Within DD-PBE0 on HSE06 geometries, F on O's site next to Zn on Al's site in alpha-Al2O3 (R-3c) (charge -1, spin 1/2, about C1 symmetry, nucleus: O with 3 Al at 1.81 to 1.90 Å and 1 Zn at 1.93 Å, 1.93 Å from the atom with the most spin) (remark: this charge is never the stable one) is found to have an a_iso(¹⁷O) of -67.6 MHz, a ¹⁷O dipolar hyperfine coupling T (A∥ = a_iso + 2T) of -6.39 MHz, a nuclear quadrupole coupling constant of ¹⁷O of 1.91 MHz and a net unpaired spin inside the atomic Voronoi polyhedron of 0.045 electrons.
The tungsten–yttrium complex (W_Hf–Y_Hf) in monoclinic HfO2 (charge 0, spin 1/2, about C1 symmetry, nucleus: O with 1 W at 1.96 Å, 1 Hf at 2.04 Å and 1 Y at 2.19 Å, 1.96 Å from the atom with the most spin) was studied in HSE, where its a_iso(¹⁷O) equals 1.79 MHz, its ¹⁷O dipolar hyperfine coupling T (A∥ = a_iso + 2T) equals -4.29 MHz, its nuclear quadrupole coupling constant of ¹⁷O equals -3.08 MHz, its nuclear quadrupole coupling asymmetry η equals 0.68, its net unpaired spin inside the atomic Voronoi polyhedron equals 0.027 electrons and its Np↑ − Np↓ in the atom's PAW sphere equals 0.005 electrons.
Within DD-PBE0 on HSE06 geometries, the hafnium–oxygen complex (Hf_Zr–O_i) in monoclinic ZrO2 (P21/c, #14) (charge +1, spin 1/2, about C1 symmetry, nucleus: O with 1 Hf at 2.05 Å, 2 Zr at 2.09 to 2.15 Å and 1 O at 2.32 Å, 2.32 Å from the atom with the most spin) (remark: this charge is never the stable one) is found to have an a_iso(¹⁷O) of -19.6 MHz, a ¹⁷O dipolar hyperfine coupling T (A∥ = a_iso + 2T) of -16.3 MHz, a nuclear quadrupole coupling constant of ¹⁷O of 1.09 MHz and a net unpaired spin inside the atomic Voronoi polyhedron of 0.094 electrons.
N on O's site next to W on Hf's site in HfZrO4 (Pc) (polar orthorhombic phase, Hf and Zr in alternate (001) planes, charge 0, spin 1/2, on the O site with 2 Hf and 1 Zr at a mean 2.11 Å, about C1 symmetry, nucleus: O with 1 W at 2.01 Å, 1 Hf at 2.05 Å and 1 Zr at 2.19 Å, 2.01 Å from the atom with the most spin) was studied in DD-PBE0 on HSE06 geometries, where its a_iso(¹⁷O) equals 1.99 MHz, its ¹⁷O dipolar hyperfine coupling T (A∥ = a_iso + 2T) equals -4.81 MHz and its net unpaired spin inside the atomic Voronoi polyhedron equals 0.043 electrons.
The nitrogen–vacancy complex (N_O–V_O) in MgO (charge 0, spin 1/2, about C2v symmetry, nucleus: O with 6 Mg at 2.08 to 2.14 Å, 2.08 Å from the atom with the most spin, mean of 2 alike) was studied in r2SCAN on HSE06 geometries (remark: in a test radical the isotropic part was over 25% off the all-electron value), where its a_iso(¹⁷O) equals -15.4 MHz and its ¹⁷O dipolar hyperfine coupling T (A∥ = a_iso + 2T) equals -3.12 MHz.
Within HSE, a Tc-for-Ga substitution in β-gallium sesquioxide (C2/m) (charge +1, spin 3/2, on the Ga site with 6 O at a mean 2.00 Å, about Cs symmetry, nucleus: O with 2 Ga at 1.86 to 1.99 Å and 1 Tc at 1.97 Å, 1.97 Å from the atom with the most spin, mean of 2 alike) is found to have an a_iso(¹⁷O) of -1.84 MHz, a ¹⁷O dipolar hyperfine coupling T (A∥ = a_iso + 2T) of -3.45 MHz, a nuclear quadrupole coupling constant of ¹⁷O of 4.98 MHz, a nuclear quadrupole coupling asymmetry η of 0.41, a net unpaired spin inside the atomic Voronoi polyhedron of 0.104 electrons and an integrated s spin density inside the atomic PAW sphere of 0.001 electrons.